{"compound": "PbHfSiO₅", "space_group": "C2/c", "system": "with the lattice vectors of CaHfSiO₅", "method": "MS2", "calculated minimum direct energy gap [eV]": 3.596}
{"compound": "calcium ferrite-type CaAl₂O₄", "system": "at 12 GPa", "method": "HSE06", "calculated minimum direct energy gap [eV]": 6.814, "m_h* (harmonic average over directions) [m_0]": 1.270}